Simulation summary

Al diffusion along the Σ5 (001) twist grain boundary in fcc Ir by RPBE (remark: the same calculation in r2SCAN missed its lab check) -> activation energy for migration of the Al–vacancy pair on Ir sites along [310] 1.04 eV, activation energy for migration of the Al–vacancy pair on Ir sites along [-130] 1.06 eV, aluminum interstitial or interstitialcy migration barrier in the [310] direction 1.18 eV, aluminum interstitial or interstitialcy migration barrier in the [-130] direction 1.16 eV